{"formula": "Cr₂O₃ (011̄2) surface, no adsorbates", "case": "reaction Cr* + Al(CH3)3(g) → [1 Al in Cr's place]* + Cr(CH3)3(g) at a top Cr atom (originally bonded to 5 O), surface unit cell of 1.32 nm²", "xc": "ωB97M-V//r2SCAN+rVV10", "remark": "not checked against measurements", "ΔE_conv [eV]": 0.37}
{"formula": "(111)-oriented bixbyite Y₂O₃ with a clean surface", "case": "reaction Y* + ZrCl4(g) → [1 Zr in Y's place, with 1 Cl adsorbed]* + YCl3(g) at a top Y atom (originally bonded to 5 O), surface unit cell of 1.94 nm²", "xc": "rev-vdW-DF2//r2SCAN+rVV10", "remark": "not checked against measurements", "ΔE_conv [eV]": -1.68}